DFT results

When gaseous Ta(NtBu)(NEt2)3 (name: (tert-butylimido)tris(diethylamido)tantalum (TBTDET)) is calculated with ωB97M-V//ωB97X-D3(BJ), the change in cation energy upon geometry optimization from the neutral structure is -0.45 eV. When Zr₂Ir (No. 140) (r2SCAN-relaxed structure) is calculated with r²SCAN+SOC + Boltzmann transport with a constant mean free path (remark: the same calculation in r2SCAN missed its lab check; the lattice has imaginary phonons at 295 K in one or more functionals; the mean Hall coefficient's sign depends on the scattering that is assumed), the normal Hall coefficient at 295 K (low field along a, negative for n-type conduction) is -0.883 ×10⁻¹⁰ m³/C, the low-field ordinary Hall coeff. (295 K, B ∥ c, n-type negative) is -2.43 ×10⁻¹⁰ m³/C and the 295 K ordinary Hall coeff. (low field, avg. over directions, − for electrons, + for holes) is -1.40 ×10⁻¹⁰ m³/C. We ran PBEsol (partly with r²SCAN force constants) + T-matrix and Boltzmann transport on Zn_Si in β-trisilicon tetranitride (q = -2, n_def = 1 × 10²⁰ cm⁻³, no scattering by free carriers) (remark: the same calculation in r2SCAN missed its lab check on dopants that give free carriers; this method makes the pure crystal's conductivity far too high) and found that its mean inverse phonon lifetime at 2 THz from the defect mass difference alone is 0.31 ns⁻¹, its mean inverse phonon lifetime at 3 THz from the defect mass difference alone is 2.2 ns⁻¹, its mean inverse phonon lifetime at 4 THz from the defect mass difference alone is 6.6 ns⁻¹, its mean inverse phonon lifetime at 6 THz from the defect mass difference alone is 61 ns⁻¹, its mean inverse phonon lifetime at 8 THz from the defect mass difference alone is 54 ns⁻¹ and its mean inverse phonon lifetime at 12 THz from the defect mass difference alone is 43 ns⁻¹. We ran rev-vdW-DF2 on r²SCAN+rVV10 geometries on the reaction Si-O + NH3 → Si-NH2 + H-O of one molecule with one Si-O bond in amorphous MgSiO₃ network (at one 1.56 Å bond picked for a low transition state and for a low product, with the attacked Si bonded to 4 O, and the leaving O to 1 Si and 1 Mg at an angle of 135° to the bond) (remark: not checked against measurements; a learned potential made the glass; other bonds change too; the search is unsure in glasses with a metal) and found that its pre-reaction complex (PRC) formation energy from the free gas molecule and the empty glass host is -1.13 eV. We ran DFT-HSE06 on Mo-site Nb in free-standing MoSi₂N₄ single layer and found that its preferred charge state when the Fermi level lies at the middle of the band gap is -1 e, its q_max (stable charge states) is 0.00 e and its minimum stable defect charge q_min is -1 e. When a Ga atom (neighbours O at 1.79, 1.81, 1.84 and 1.84 Å; nearest metal In at 2.97 Å; 2.38 Å from the defect) at interstitial H (charge +1; as a hydroxyl; nearest metals Ga at 2.4 Å, Zn at 2.6 Å, Ga at 3.2 Å, In at 3.2 Å and Ga at 3.4 Å) in amorphous InGaZnO4 of low density (4.75 g/cm³) is calculated with DFT-r2SCAN (remark: such values missed their lab check; a learned potential made the glass; includes a lasting rearrangement of the glass), the gallium-71 quadrupolar coupling C_Q is 15.6 MHz and the electric-field-gradient (EFG) asymmetry η is 0.77. We ran scalar-relativistic CCSD(T) on the titanium–bromine neutral-atom pair in isolation (ΔE = E_pair − ΣE_atom, lowest electronic state identified) (remark: not checked against measurements) and found that its V(r = 0.4 Å) is 2617.0 eV, its V(r = 0.45 Å) is 1829.5 eV, its V(r = 0.5 Å) is 1318.0 eV, its V(r = 0.6 Å) is 746.3 eV, its V(r = 0.7 Å) is 459.6 eV and its V(r = 0.8 Å) is 293.8 eV. When an Al2=O• dangling bond near the a-Al₂O₃/1L MoS₂ interface (1.2 Å into the amorphous Al2O3 from interface 1, Fermi level at the VBM of monolayer MoS2, against H2 molecules) is calculated with HSE06+D3(BJ) (remark: one site in one model; the defect moves or rebonds away from this site; includes a wider rearrangement of the stack; not converged with the cell's size; its depth differs with its charge; not checked against measurements), the defect formation energy from the H-passivated site, charge state +1 is 2.04 eV.